DFT results

Within PBEsol, diffusion of the pair of substitutional O and a vacancy on N sites along the Σ5 (001) twist grain boundary in rock-salt TiN (remark: not checked against measurements) is found to have a segregation energy of the defect from the TiN lattice interior (negative = trapped at the boundary) of -1.75 eV.